DFT results

bare TiN(100) surface, reaction [C4H9S]* + LaCp3 → C5H5* + [C4H9S]La(C5H5)2 (LaCp3 = tris(cyclopentadienyl)lanthanum) at a full inhibitor layer of butanethiol (bound by BuSH → C4H9S* + ½ H2; 5.6 per nm²), less one molecule per cell,, 1.78 nm² slab cell, gas phase at 10 Pa
functional: transition-state theory on rev-vdW-DF2//r2SCAN+rVV10
remark: not checked against measurements; from a constrained structure, not a true saddle; in the adsorbed product the ligand only bridges to the surface; other bonds change too; the reference layer relaxed to a lower form; the separated products may be too high; the top may be a constrained point on the way into the layer; with estimated vibrations
log10 of the site-normalised net rate (s⁻¹) at 150 °C, parallel reactions not considered: -16.5
log10 of the site-normalised net rate (s⁻¹) at 250 °C, parallel reactions not considered: -13.5
log10 of the site-normalised net rate (s⁻¹) at 350 °C, parallel reactions not considered: -11.5

β-Si3N4(0001) with 6.0 OH and 6.0 NH per nm², reaction Mo(PhEt)2 → Mo(PhEt)* + PhEt (Mo(PhEt)2 = bis(ethylbenzene)molybdenum), 1.50 nm² cell, gas at 10 Pa
functional: transition-state theory on r2SCAN+rVV10
remark: this method missed its lab check on sticking probabilities; a higher saddle may lie on the way; a lower path may exist; an upper limit; the final products' energy is unknown; the product isn't quite the equation's; the slab has a lower form; with estimated vibrations
log10 of the site-normalised net rate (s⁻¹) at 150 °C, parallel reactions not considered: -17.6
log10 of the site-normalised net rate (s⁻¹) at 250 °C, parallel reactions not considered: -14.5
log10 of the site-normalised net rate (s⁻¹) at 350 °C, parallel reactions not considered: -12.4
log10 of the site-normalised net rate (s⁻¹) at 450 °C, parallel reactions not considered: -10.9

Cu native-oxide surrogate, Cu2O(100) with 5.6 bridging OH per square nanometer, reaction O-H* + HfCl4 → O-HfCl3* + HCl at a full inhibitor layer of acetylacetone (enol) (bound by Hacac + OH* → C5H7O2* + H2O; 2.8 per nm²), less one molecule per cell,, 1.43 nm² slab cell, gas phase at 10 Pa
functional: transition-state theory on HSE06-D3(BJ)//r2SCAN+rVV10
remark: not checked against measurements; the inhibitors move aside, over an unknown barrier; with estimated vibrations
log10 of the site-normalised net rate (s⁻¹) at 150 °C, parallel reactions not considered: -2.0
log10 of the site-normalised net rate (s⁻¹) at 250 °C, parallel reactions not considered: 0.9
log10 of the site-normalised net rate (s⁻¹) at 350 °C, parallel reactions not considered: 2.8

amorphous HfO2 surface with an OH density of 6.7 nm⁻², reaction O-H* + HfCl4 → O-HfCl3* + HCl at a full inhibitor layer of butyl(dimethylamino)dimethylsilane (bound by SiMe2(nBu)(NMe2) + H* → SiC6H15* + C2H7N; 2.5 per nm²), less one molecule per cell,, 1.19 nm² slab cell, gas phase at 10 Pa
functional: transition-state theory on HSE06-D3(BJ)//r2SCAN+rVV10
remark: not checked against measurements; one patch of a glass that a learned potential made; with estimated vibrations
log10 of the site-normalised net rate (s⁻¹) at 150 °C, parallel reactions not considered: 0.4
log10 of the site-normalised net rate (s⁻¹) at 250 °C, parallel reactions not considered: 2.8
log10 of the site-normalised net rate (s⁻¹) at 350 °C, parallel reactions not considered: 3.9

bare copper(111), reaction C6H13S* → C6H13* + S* at a full inhibitor layer of hexanethiol (bound by HexSH → C6H13S* + ½ H2; 6.1 per nm²), slab cell with a surface area of 1.48 nm²
functional: transition-state theory on r2SCAN+rVV10
remark: this method missed its lab check on layers' densities and losses; the product can fall back, so it assumes a further step that takes 1 s; the products may lie far above their lowest places; with estimated vibrations
log10 of the site-normalised net rate (s⁻¹) at 150 °C, parallel reactions not considered: -16.5

H-passivated Si(110) with a single H bonded to every outermost Si atom, reaction Si-H* + GeCl4 → Si-GeCl3* + HCl, 1.25 nm² slab cell, gas phase at 10 Pa
functional: transition-state theory on HSE06-D3(BJ)//r2SCAN+rVV10
remark: r2SCAN+rVV10 missed its lab check on sticking probabilities; with estimated vibrations
log10 of the site-normalised net rate (s⁻¹) at 150 °C, parallel reactions not considered: -23.3
log10 of the site-normalised net rate (s⁻¹) at 250 °C, parallel reactions not considered: -18.8
log10 of the site-normalised net rate (s⁻¹) at 350 °C, parallel reactions not considered: -15.7
log10 of the site-normalised net rate (s⁻¹) at 450 °C, parallel reactions not considered: -13.5

bare ruthenium(0001), reaction C4H11OSi* → CH2* + C3H9OSi* at a full inhibitor layer of methoxytrimethylsilane (bound by SiMe3(OMe) → SiC4H11O* + ½ H2; 2.5 per nm²), slab cell with a surface area of 1.57 nm²
functional: transition-state theory on r2SCAN+rVV10
remark: this method missed its lab check on layers' densities and losses; an unconfirmed saddle; faster ways of decomposing weren't searched; some of the layer's molecules broke further as it was packed; the product can fall back, so it assumes a further step that takes 1 s; the products may lie far above their lowest places; with estimated vibrations
log10 of the site-normalised net rate (s⁻¹) at 150 °C, parallel reactions not considered: 7.6
log10 of the site-normalised net rate (s⁻¹) at 250 °C, parallel reactions not considered: 6.1
log10 of the site-normalised net rate (s⁻¹) at 350 °C, parallel reactions not considered: 5.1
log10 of the site-normalised net rate (s⁻¹) at 450 °C, parallel reactions not considered: 4.4

methylated amorphous SiO2 (a model of SiOCH), with 2.8 Si-CH3 and 1.4 OH per nm², carrying the product of O-H* + Mo(PhEt)2 → O-Mo(PhEt)(PhEt·H)*, reaction Mo(PhEt)(PhEt·H)* + H2 → Mo(PhEt·H)(H2)* + PhEt (with the co-reactant's H-H bond parted), 1.45 nm² slab cell, gas phase at 10 Pa
functional: transition-state theory on r2SCAN+rVV10
remark: not checked against measurements; a lower path may exist; an approximate top, which may be no true saddle; its electronic state is in doubt; one patch of a glass that a learned potential made; the precursor's own reaction is doubtful; the slab may have a lower form; with estimated vibrations
log10 of the site-normalised net rate (s⁻¹) at 150 °C, parallel reactions not considered: -11.2
log10 of the site-normalised net rate (s⁻¹) at 250 °C, parallel reactions not considered: -8.5
log10 of the site-normalised net rate (s⁻¹) at 350 °C, parallel reactions not considered: -6.7
log10 of the site-normalised net rate (s⁻¹) at 450 °C, parallel reactions not considered: -5.4

amorphous TiO2 with 4.1 OH per nm², reaction Ru(acac)2(CO)2 → Ru(acac)(CO)2* + acac* (Ru(acac)2(CO)2 = bis(acetylacetonato)dicarbonylruthenium), 1.46 nm² cell, gas at 10 Pa
functional: transition-state theory on HSE06-D3(BJ)//r2SCAN+rVV10
remark: r2SCAN+rVV10 missed its lab check on sticking probabilities; a lower, reacted state exists; one patch of a glass that a learned potential made; the product can fall back, so it assumes a further step that takes 1 s; the saddle may be that of another motion
log10 of the site-normalised net rate (s⁻¹) at 150 °C, parallel reactions not considered: -5.0
log10 of the site-normalised net rate (s⁻¹) at 250 °C, parallel reactions not considered: -7.1
log10 of the site-normalised net rate (s⁻¹) at 350 °C, parallel reactions not considered: -8.8
log10 of the site-normalised net rate (s⁻¹) at 450 °C, parallel reactions not considered: -10.0

wurtzite CoO(0001) with 5.7 bridging OH per nm² (a model of cobalt's native oxide), carrying the product of Ru(EtCp)2 → C14H17Ru* + H* (by C-H scission, and then H2O leaves to the gas, taking the surface's OH with it), reaction Ru(EtCp)(C7H8)* + H2 → RuH(C7H8)* + EtCpH, 1.40 nm² slab cell, gas phase at 10 Pa
functional: transition-state theory on HSE06-D3(BJ)//r2SCAN+rVV10
remark: not checked against measurements; a higher saddle may lie on the way; a lower path may exist; a spin crossing wasn't calculated; other bonds change too; the precursor's own reaction is doubtful
log10 of the site-normalised net rate (s⁻¹) at 150 °C, parallel reactions not considered: -23.9
log10 of the site-normalised net rate (s⁻¹) at 250 °C, parallel reactions not considered: -18.8
log10 of the site-normalised net rate (s⁻¹) at 350 °C, parallel reactions not considered: -15.3
log10 of the site-normalised net rate (s⁻¹) at 450 °C, parallel reactions not considered: -12.8

disordered RuO2 on Ru(0001) with an OH density of 3.8 nm⁻² (ruthenium native-oxide model), reaction Ru(tmm)(CO)3 → Ru(tmm)(CO)2* + CO (Ru(tmm)(CO)3 = tricarbonyl(trimethylenemethane)ruthenium) at a full inhibitor layer of pyridine (bound by pyridine → pyridine*; 1.9 per nm²), less one molecule per cell,, 1.57 nm² slab cell, gas phase at 10 Pa
functional: transition-state theory on r2SCAN+rVV10
remark: not checked against measurements; from a constrained structure, not a true saddle; one patch of a glass that a learned potential made; the products lie above the transition state; with estimated vibrations
log10 of the site-normalised net rate (s⁻¹) at 150 °C, parallel reactions not considered: -2.2
log10 of the site-normalised net rate (s⁻¹) at 250 °C, parallel reactions not considered: -0.4
log10 of the site-normalised net rate (s⁻¹) at 350 °C, parallel reactions not considered: -0.2

bare TaN(100), cubic phase, distorted, reaction [C5H4N]* + MoO2Cl2 → Cl* + [C5H4N]MoO2Cl* at a full inhibitor layer of pyridine (bound by pyridine → C5H4N* + ½ H2; 5.2 per nm²), 1.54 nm² slab cell, gas phase at 10 Pa
functional: transition-state theory on r2SCAN+rVV10
remark: not checked against measurements; a higher saddle may lie on the way; from a constrained structure, not a true saddle; the adsorbed precursor is ionized, so this holds only at about one per cell; the ideal slab's distortion is peculiar to this cell; the product can fall back, so it assumes a further step that takes 1 s; the reference layer relaxed to a lower form; the top is only an upper limit; the top may be a constrained point on the way into the layer; with estimated vibrations
log10 of the site-normalised net rate (s⁻¹) at 250 °C, parallel reactions not considered: -29.3
log10 of the site-normalised net rate (s⁻¹) at 400 °C, parallel reactions not considered: -26.1
log10 of the site-normalised net rate (s⁻¹) at 550 °C, parallel reactions not considered: -24.1

bare tungsten(110), reaction MoCl5 → MoCl4* + Cl* at a full inhibitor layer of benzoic acid (bound by PhCOOH → C7H5O2* + ½ H2; 2.0 per nm²), less one molecule per cell,, 1.48 nm² slab cell, gas phase at 10 Pa
functional: transition-state theory on r2SCAN+rVV10
remark: not checked against measurements; from a constrained structure, not a true saddle; the product can fall back, so it assumes a further step that takes 1 s; with estimated vibrations
log10 of the site-normalised net rate (s⁻¹) at 250 °C, parallel reactions not considered: 2.1
log10 of the site-normalised net rate (s⁻¹) at 400 °C, parallel reactions not considered: 1.8
log10 of the site-normalised net rate (s⁻¹) at 550 °C, parallel reactions not considered: 1.7

Mo(110) + (2×1)-O(3-fold hollow) at θ = 1/2, reaction C4H9S* → C4H9* + S* at a full inhibitor layer of butanethiol (bound by BuSH → C4H9S* + ½ H2; 5.0 per nm²), slab cell with a surface area of 1.82 nm²
functional: transition-state theory on r2SCAN+rVV10
remark: this method missed its lab check on layers' densities and losses; the loss may only thin the layer; the product can fall back, so it assumes a further step that takes 1 s; the products may lie far above their lowest places; with estimated vibrations
log10 of the site-normalised net rate (s⁻¹) at 150 °C, parallel reactions not considered: -3.3
log10 of the site-normalised net rate (s⁻¹) at 250 °C, parallel reactions not considered: -2.7
log10 of the site-normalised net rate (s⁻¹) at 350 °C, parallel reactions not considered: -2.3
log10 of the site-normalised net rate (s⁻¹) at 450 °C, parallel reactions not considered: -2.1

bare iridium(111), reaction Hf(NMe2)4 → C8H23HfN4* + H* (by C-H scission; Hf(NMe2)4 = tetrakis(dimethylamido)hafnium) at a full inhibitor layer of (dimethylamino)trimethylsilane (bound by SiMe3(NMe2) → SiC5H14N* + ½ H2; 1.9 per nm²), less one molecule per cell,, 1.59 nm² slab cell, gas phase at 10 Pa
functional: transition-state theory on r2SCAN+rVV10
remark: not checked against measurements; assumes that the H is carried off; with estimated vibrations
log10 of the site-normalised net rate (s⁻¹) at 150 °C, parallel reactions not considered: 3.5
log10 of the site-normalised net rate (s⁻¹) at 250 °C, parallel reactions not considered: 4.1
log10 of the site-normalised net rate (s⁻¹) at 350 °C, parallel reactions not considered: 4.0

OH-terminated a-WO3 (4.1 OH/nm²) as a model for tungsten native oxide, reaction O-[C6H11]* + MoO2Cl2 → O-MoOCl2(O[C6H11])* at a full inhibitor layer of 3-hexyne (bound by hexyne + H* → C6H11*; 2.7 per nm²), 1.46 nm² slab cell, gas phase at 10 Pa
functional: transition-state theory on HSE06-D3(BJ)//r2SCAN+rVV10
remark: not checked against measurements; a surface atom is drawn up, over an unknown barrier; from a constrained structure, not a true saddle; its electronic state is in doubt; one patch of a glass that a learned potential made; the product can fall back, so it assumes a further step that takes 1 s; with estimated vibrations
log10 of the site-normalised net rate (s⁻¹) at 250 °C, parallel reactions not considered: -17.7
log10 of the site-normalised net rate (s⁻¹) at 400 °C, parallel reactions not considered: -16.9
log10 of the site-normalised net rate (s⁻¹) at 550 °C, parallel reactions not considered: -16.3

amorphous Ta2O5 with 4.7 OH per nm², carrying the product of O-H* + Ru(EtCp)(NC4H4) → O-Ru(EtCp)* + pyrrole, reaction Ru(EtCp)* + H2 → RuH* + EtCpH, 1.27 nm² cell, gas at 10 Pa
functional: transition-state theory on r2SCAN+rVV10
remark: not checked against measurements; a lower path may exist; one patch of a glass that a learned potential made; the product can fall back, so it assumes a further step that takes 1 s; the slab has a lower form
log10 of the site-normalised net rate (s⁻¹) at 150 °C, parallel reactions not considered: -12.3
log10 of the site-normalised net rate (s⁻¹) at 250 °C, parallel reactions not considered: -11.8
log10 of the site-normalised net rate (s⁻¹) at 350 °C, parallel reactions not considered: -9.1
log10 of the site-normalised net rate (s⁻¹) at 450 °C, parallel reactions not considered: -6.8

bare cobalt(0001), reaction Ru(EtCp)2 → C14H17Ru* + H* (by C-H scission; Ru(EtCp)2 = bis(ethylcyclopentadienyl)ruthenium) at a full inhibitor layer of trimethoxy(propyl)silane (bound by Si(nPr)(OMe)3 → SiC6H15O3* + ½ H2; 1.4 per nm²), 1.47 nm² slab cell, gas phase at 10 Pa
functional: transition-state theory on optB88-vdW//r2SCAN+rVV10
remark: not checked against measurements; an unconfirmed saddle; assumes that the H is carried off; the inhibitors move aside, over an unknown barrier; with estimated vibrations
log10 of the site-normalised net rate (s⁻¹) at 150 °C, parallel reactions not considered: 2.0
log10 of the site-normalised net rate (s⁻¹) at 250 °C, parallel reactions not considered: 1.4
log10 of the site-normalised net rate (s⁻¹) at 350 °C, parallel reactions not considered: 1.0

Si0.5Ge0.5(100)-(2×1):H (1 H per dimer atom), reaction Si-H* + GeCl4 → Si-Cl* + GeHCl3, 1.22 nm² slab cell, gas phase at 10 Pa
functional: transition-state theory on optB88-vdW//r2SCAN+rVV10
remark: r2SCAN+rVV10 missed its lab check on sticking probabilities; one random arrangement of the alloy; with estimated vibrations
log10 of the site-normalised net rate (s⁻¹) at 150 °C, parallel reactions not considered: -8.4
log10 of the site-normalised net rate (s⁻¹) at 250 °C, parallel reactions not considered: -6.6
log10 of the site-normalised net rate (s⁻¹) at 350 °C, parallel reactions not considered: -5.5
log10 of the site-normalised net rate (s⁻¹) at 450 °C, parallel reactions not considered: -4.6